{"compound": "surface reaction MoCl4(ads) + BH2(ads) → MoCl3(ads) + BH2Cl(ads) on Mo(110)", "method": "RPBE//rev-vdW-DF2", "remark": "only an estimate, as no saddle converged", "reaction barrier referenced to the separately adsorbed reactants [eV]": 1.15}
{"compound": "reaction Ru(acac)2(CO)2* + O* → Ru(CH3C(O)CHC(CH2)O)(acac)(CO)2* + OH* on Ru(0001)", "system": "acac: acetylacetonate", "method": "RPBE//rev-vdW-DF2", "reaction barrier referenced to the separately adsorbed reactants [eV]": 1.00}
{"compound": "surface reaction RhCl(PF3)2(ads) + Zn(C2H5)(ads) → Rh(PF3)2(ads) + Zn(C2H5)Cl(ads) on Rh(111)", "method": "optB88-vdW//rev-vdW-DF2", "remark": "the same calculation in rev-vdW-DF2 missed its lab check; only an estimate, as no saddle converged; a reactant or product has no intact minimum", "reaction barrier referenced to the separately adsorbed reactants [eV]": 0.53}